Simulation summary

| formula | space group | case | functional | remark | shortest distance from In to its first shell of neighbours [Å] | longest distance from In to its first shell of neighbours [Å] |
|---|---|---|---|---|---|---|
| monoclinic ordered CdIn$_{0.5}$Al$_{1.5}$O$_4$ | Cm, #8 | - | PBEsol | - | 2.156 | 2.266 |
| monoclinic In$_2$GaSb$_3$ | Pm, #6 | - | PBE | - | 2.824 | 2.876 |
| monoclinic ordered In$_{0.75}$Ga$_{0.25}$N | Cm, #8 | - | PBE | - | 2.134 | 2.223 |
| Sc4InN5 | C2/m | - | PBEsol | - | 2.312 | 2.316 |
| Sc6AlInN8 | P2/m | - | PBE | - | 2.273 | 2.293 |
| monoclinic InGaS$_3$ | C2/m, #12 | - | r2SCAN | - | 2.553 | 2.848 |
| In2Hf2O7 | C2/m | +1.5% shear strain between [010] and [100] | PBE | doubtful: the cell may not be fully relaxed | 2.125 | 2.320 |
| monoclinic ordered In$_{0.625}$Ga$_{0.375}$Te | C2, #5 | - | PBEsol | - | 2.808 | 3.217 |
| thortveitite-type In$_2$Si$_2$O$_7$ | - | - | PBEsol | - | 2.124 | 2.243 |
| monoclinic Ag$_3$In$_4$Sn | Pm, #6 | - | PBEsol | - | 2.783 | 3.799 |
| monoclinic ordered In$_{0.5}$Al$_{0.5}$As$_{0.875}$Sb$_{0.125}$ | Pm, #6 | - | PBE | - | 2.642 | 2.813 |
| InAlSe2 | Cm | - | PBE+D3(BJ) | - | 2.665 | 2.770 |
| In2Al8P5Sb5 | Cm | - | r2SCAN | - | 2.565 | 2.793 |
| monoclinic ordered In$_{0.8}$Ga$_{0.2}$P | Cm, #8 | - | LDA | - | 2.512 | 2.533 |
| In3AlN4 | Pm | - | r2SCAN | - | 2.117 | 2.226 |
| monoclinic InS | C2/m, #12 | - | PBE+D3(BJ) | - | 2.550 | 2.773 |
| monoclinic ordered ScIn$_{0.5}$Ga$_{0.5}$O$_3$ | Cm, #8 | - | PBE | - | 2.044 | 2.298 |
| monoclinic ScIn$_2$AlO$_6$ | Cm, #8 | - | PBE | - | 2.009 | 2.310 |
| monoclinic Mg$_2$HgIn$_2$Pb | Pm, #6 | - | PBEsol | - | 3.111 | 3.757 |
| monoclinic ordered InP$_{0.5}$As$_{0.5}$ | Pm, #6 | - | PBEsol | - | 2.549 | 2.636 |
| InGaCl2Br2 | C2/m | - | rev-vdW-DF2 | - | 3.207 | 3.712 |
| monoclinic ordered Y$_3$In$_{0.5}$Ga$_{0.5}$N$_4$ | C2/m, #12 | - | LDA | - | 2.323 | 2.333 |
| In3AlSb2As2 | C2 | - | r2SCAN | - | 2.655 | 2.831 |
| monoclinic InBAl$_2$As$_4$ | Pm, #6 | - | LDA | - | 2.553 | 2.567 |